First-principles data

Calculations on orthorhombic nickel monosilicide (Pnma, orthorhombic) with RPBE yield a near-Fermi-level density of states (DOS, window half-width ≈ 0.2 eV) of 0.267 states/eV per atom.
Calculations on Zr4CN (Cmmm) with DFT (PBEsol) yield a length of lattice vector a of 7.637 angstrom, a b of 7.661 angstrom and a lattice parameter c of 3.323 angstrom.
Calculations on the neutral V_La defect (site 3 of 3) in La3LuO6 (Cm, monoclinic) (vs. pure elements, 30 atoms/cell) with DFT-LDA yield a formation energy E_f of 12.77 eV.
With DFT (PBE), we obtain for the (10-10) surface plane of Ti2CN (R-3m, rhombohedral) (4.3-Å-thick slab) a WF of 3.86 eV.
With DFT (PBEsol), we obtain for the (001) surface plane of RuCu2 (I4/mmm, tetragonal) (17.5-Å-thick slab) (remark: doubtful: it includes the strain energy of another functional's geometry) an E_surf of 1.91 J m⁻².
With DFT (PBE), we obtain for the neutral S_i defect in Mg8S4Se3Te (P3m1, trigonal) (vs. pure elements, 48 atoms/cell) a formation energy E_f of 0.90 eV.
With DFT (r2SCAN), we obtain for NaGaF4 (Cmcm) (remark: doubtful) a harmonic average of the effective mass of holes over crystal directions of 3.011 m_e.
With optB86b-vdW, we obtain for the (110) surface plane of PtAgCuZn (Pmm2, orthorhombic) (11.2-Å-thick slab) a near-Fermi-level density of states (DOS, window half-width ≈ 0.2 eV) of 0.383 states/eV per atom.